{"compound": "T2-MgAl2C2", "method": "HSE06+D3", "net magnetic moment μ [Bohr magnetons per atom]": 0.00}